Simulation summary

When Nb substituting for Rh at the Σ5 (310)[001] symmetric tilt grain boundary in CsCl-type RhAl (one solute atom per 0.84 nm²) is calculated with DFT-r2SCAN (remark: not checked against measurements), the solute-induced change in the work of separation per solute atom in the Rice-Wang model, solute staying where cleavage leaves it (negative = embrittling) is 1.04 eV, the ΔW$_{sep}$ (solute at its as-cleaved surface site) is 0.20 J/m2 and the free-surface segregation energy ΔE$_{seg}$^FS in RhAl, relative to the solute on a substitutional bulk site, with the solute where cleavage leaves it (negative = segregation favored) is -0.75 eV.